First-principles data

Formula & Symmetry & System & Functional & Remark & Result \\
\hline
Sr2Pd3ZnGa4 & P-4m2 & - & WC & doubtful: it includes the strain energy of another functional's geometry & ΔH$_f$ -0.7 eV/atom \\
Ni$_3$In & P6$_3$/mmc & +3% biaxial strain in the (0001) plane & DFT-PBEsol & - & V/N 13 Å3/atom \\